tetragonal NbAs (I41md), in the unit cell of NbP / SevenNet-l3i5 (machine-learned potential) / VRH shear modulus G 81.60 GPa / Young's modulus (Voigt–Reuss–Hill average) 223.4 GPa / C11 389.8 GPa / C12 278.8 GPa / C13 242.7 GPa / C33 301.9 GPa
SrCu2GeSe4 (I-42m) / PBEsol / VRH shear modulus G 13.43 GPa / Young's modulus (Voigt–Reuss–Hill average) 36.90 GPa / C11 94.66 GPa / C12 66.99 GPa / C13 45.34 GPa / C33 38.73 GPa
Mg3Zn2Se2Te3 (Imm2) / PBEsol / VRH shear modulus G 15.47 GPa / Young's modulus (Voigt–Reuss–Hill average) 41.70 GPa / Poisson's ratio from the Hill-averaged bulk and shear moduli 0.348 / longitudinal wave speed cL in a polycrystal 3.906 km/s / transverse wave speed cT in a polycrystalline solid 1.887 km/s
monoclinic Na2ScCrO4 (P2/m) / MACE-MPA-0 (machine-learned potential) / VRH shear modulus G 71.31 GPa / Young's modulus (Voigt–Reuss–Hill average) 177.0 GPa / Poisson's ratio from the Hill-averaged bulk and shear moduli 0.241 / longitudinal wave speed cL in a polycrystal 7.470 km/s / transverse wave speed cT in a polycrystalline solid 4.362 km/s / Debye temperature derived from elastic moduli 638.8 K
hexagonal Sr2Au2AsSb (P-6m2) / MACE-MPA-0 (machine-learned potential) / VRH shear modulus G 27.60 GPa / Young's modulus (Voigt–Reuss–Hill average) 69.74 GPa / Poisson's ratio from the Hill-averaged bulk and shear moduli 0.264 / longitudinal wave speed cL in a polycrystal 3.314 km/s / transverse wave speed cT in a polycrystalline solid 1.878 km/s / Debye temperature derived from elastic moduli 207.0 K
tetragonal CoNi4 (I4/mmm) / SevenNet-l3i5 (machine-learned potential) / VRH shear modulus G 96.11 GPa / Young's modulus (Voigt–Reuss–Hill average) 251.7 GPa / C11 384.5 GPa / C12 91.03 GPa / C13 181.3 GPa / C33 307.7 GPa
tetragonal Fe7Ni (I4/mmm) / PBEsol / VRH shear modulus G 88.44 GPa / Young's modulus (Voigt–Reuss–Hill average) 225.5 GPa / C11 304.9 GPa / C12 70.23 GPa / C13 128.9 GPa / C33 236.2 GPa
tetragonal TaMnPt2 (I4/mmm) / PET-OMat-S (machine-learned potential) / VRH shear modulus G 107.7 GPa / Young's modulus (Voigt–Reuss–Hill average) 273.9 GPa / C11 269.4 GPa / C12 148.0 GPa / C13 152.4 GPa / C33 372.1 GPa